DFT results

We ran DFT-HSE06 on an O vacancy near the amorphous-Al$_2$O$_3$/bixbyite-In$_2$O$_3$(001) interface (z = 5.1 Å into a-Al$_2$O$_3$ (z = 0 at interface 2), bonding neighbors: 3 Al) (remark: one site in one model; one charge is only metastable; this method missed its lab check) and found that its +1/0 thermodynamic transition level with respect to the VBM of bixbyite In$_2$O$_3$ is 3.70 eV, its transition level below conduction band of bixbyite In2O3 (+1/0) is -1.10 eV, its E$_t$ − E$_v$ (+1/0), a-Al$_2$O$_3$ is 3.44 eV and its separation between the amorphous Al$_2$O$_3$ conduction-band edge and the +1/0 trap level, E$_C$ − E$_t$ is 2.00 eV.